Computed values

The reaction Sn-O + HBr → Sn-Br + H-O of one molecule with one Sn-O bond in amorphous SnO2 (at one 2.04 Å bond picked for a low transition state, with the attacked Sn bonded to 6 O, and the leaving O to 3 Sn at angles of 100° and 121° to the bond) was studied in PBE0-D3(BJ) on r2SCAN+rVV10 geometries (remark: a learned potential made the glass), where its theoretical gamma-point energy gap of the simulation cell before exposure to the molecule equals 3.02 eV.
A Zn atom (bonded to 4 O at 1.95 to 2.00 Å) (the lower in coupling of 2 such) in amorphous oxide of In and Zn in the atomic ratio 1:1 (sample 7, generated by quenching, no defect introduced) was studied in LAK on r2SCAN geometries (remark: such values missed their lab check; a learned potential made the glass), where its nuclear quadrupole coupling constant C_Q of ⁶⁷Zn equals -8.9 MHz.
Within r2SCAN ΔSCF on r2SCAN+rVV10 geometries, a surface Hf atom (bonded to 6 O, and to O of the adsorbate; 1.1 Å below the adsorbate-free surface's top heavy atom) beside adsorbed atomic O on hydroxylated monoclinic HfO2 (001) facet with 7.6 μ-OH groups per nm² (coverage 0.95 × 10¹⁴ cm⁻²) (remark: its lab check passed, but had no case like this; less sure for a transition metal in a compound) is found to have a Hf 4f7/2 chemical shift referenced to the substrate's own Hf 4f7/2 line of 0.12 eV, an initial-state component of the Hf 4f7/2 binding energy shift with respect to the substrate line of -0.16 eV and a screening component of the substrate-referenced hafnium 4f7/2 binding-energy shift of 0.28 eV.
dissociative ionization of gaseous CF3CHFCF3 into CF3CHFCF2 + F⁺ + 2 e⁻ by electron impact (parent molecule: 1,1,1,2,3,3,3-heptafluoropropane) was studied in CCSD(T)//ωB97X-D3(BJ), where its thermochemical reaction threshold ΔE(0 K) equals 22.64 eV.
The O_i-Mg_Si complex in 4H-silicon carbide in P63mc (4H polytype, charge -1, Cs symmetry, local vibrational mode: the 2nd highest of 2, mostly of atoms other than the defect's O) was studied in RPBE at r2SCAN's lattice, where its mode frequency (harmonic) equals 1001 cm^-1.
Within r2SCAN+rVV10, Mg-Ge co-doped h-BN-like AlN (12.5% Mg, 12.5% Ge of cation sites), constrained to be planar (stress-free, Al36Mg6Ge6N48 SQS supercell, one configuration) (remark: not checked against measurements) is found to have a ΔE vs. wurtzite (B4) of 233.1 meV per formula unit.
Pca2₁ ZrO2 with 6.25% Ta on cation sites and 3.12% N on anion sites (no applied stress, one quasirandom Zr30Ta2O62N2 supercell, single-domain homogeneous reversal by way of the T phase (P4_2/nmc)) was studied in r2SCAN (remark: the same calculation in r2SCAN+rVV10 missed its lab check; real films switch at far lower fields), where its Ec,int from the path's maximum slope, forward direction equals 8.2 MV/cm and its Ec,int from the path's maximum slope, backward direction equals 11.2 MV/cm.
the aqueous cleavage of the In-P bond of In(OH)2(H2O)-PH2 (a cluster model of InP) by HF (6 further explicit waters, etchant at 1 mol/L, a path on which the metal first binds the new group) was studied in PBE0-D3(BJ)/SMD//B3LYP-D4 (remark: this method missed its lab check; the change with temperature is unreliable; the metal has fewer neighbors than in many solids, so may react far more easily than its film; the metal may hold too few waters; ωB97M-V's barriers on metals are below measured ones), where its log10 of the Eyring rate constant per bond (s⁻¹) at 80 °C and 1 M etchant equals -0.3.
the reaction Ru(C2H5)Cp(CO)2* → Ru(C2H5)(CO)2* + (Cp)* on Ru(10-15) precovered with 8.9 NH per nm² (lateral cell area: 1.69 nm²) was studied in optB88-vdW//rev-vdW-DF2 (remark: the same calculation in rev-vdW-DF2 missed its lab check on clean surfaces' barriers; the barrier may be too high, as the path starts above the reactants' lowest state; only an estimate, as no saddle converged; it binds differently on the clean surface; the clean surface's value is doubtful), where its coverage-induced shift of the transition-state energy from its clean-surface value, both relative to the gas phase equals 3.64 eV.
SiH2Cl2* → SiH2Cl* + Cl* over RuSi(110) in the CsCl structure type, Ru/Si-terminated, carrying 6.2 CO/nm² (lateral cell area: 0.97 nm²) was studied in RPBE//rev-vdW-DF2, where its ETS relative to the gas-phase reactant equals 1.30 eV and its coverage-induced shift of the transition-state energy from its clean-surface value, both relative to the gas phase equals 1.08 eV.
Within HSE06 on r2SCAN geometries, an O atom (bonded to 4 In; 3.78 Å from the defect) at interstitial H (charge -1; as a hydroxyl; nearest metals In at 2.3 Å, In at 2.6 Å, In at 2.7 Å, In at 2.9 Å and In at 3.0 Å) in amorphous form of In2O3 (remark: such values missed their lab check; a learned potential made the glass; metals trap two of the electrons, and in HSE06 such forms are almost never as stable as charge +1; includes a lasting rearrangement of the glass) is found to have a ¹⁷O quadrupolar coupling constant C_Q of 4.22 MHz.
Within r2SCAN, platinum dialuminide in Fm-3m (fluorite lattice, pulled along [110], free to deform laterally and in shear) (remark: past the first instability in r2SCAN) is found to have a minimum phonon frequency over q-points commensurate with a small supercell at a tensile strain of 17.5% (excluding acoustic modes at Γ, imaginary given as negative) of -0.58 THz.